Computed values

| Compound | Symmetry | Case | Method | Remark | E_f [eV] |
|---|---|---|---|---|---|
| InGa4Al2As7 | R3m, rhombohedral | neutral antisite Al on the As sublattice (Al_As) (site 5 of 7), 42-site supercell, all Δμ = 0 relative to the elemental phases | PET-OMat-S+D3(BJ) (machine-learned potential) | - | 2.35 |
| TiCo8 | I4/mmm, tetragonal | neutral Co monovacancy (V_Co) (next to 10 Co and 2 Ti), 27-site supercell, μ_Ti at the Ti-rich limit | r2SCAN+rVV10 | doubtful: it includes the strain energy of another functional's geometry | 1.62 |